With G₀W₀@HSE06, we obtain for CdSe (cadmium selenide) in Fm-3m (start: HSE06) a G0W0 offset of the lowest direct gap above the band gap (HSE06 starting point) of 1.39 eV.